Calculated properties

Within r²SCAN, a neutral S-on-Pt antisite in HfPtS₄ (P3̄m1, trigonal) (relative to the pure elements, supercell of 24 atoms) (remark: doubtful: it includes the strain energy of another functional's geometry) is found to have a formation energy of 3.16 eV.
Within r²SCAN, a neutral C interstitial in TiMo6CrN8 (P-1) (32-atom cell, from the pure elements) is found to have a formation energy of 3.35 eV.
A neutral C-on-Ge antisite (next to 2 C) in ordered Ge₀.₄Si₀.₆C (Imm2, orthorhombic) (relative to the pure elements, supercell of 50 atoms) was studied in r²SCAN, where its formation energy equals 0.21 eV.
Within HSE, a neutral Ti monovacancy in AgCrTiS₄ (P2/m, monoclinic) (relative to the pure elements, supercell of 28 atoms) (remark: doubtful: it includes the strain energy of another functional's geometry) is found to have a formation energy of 6.91 eV.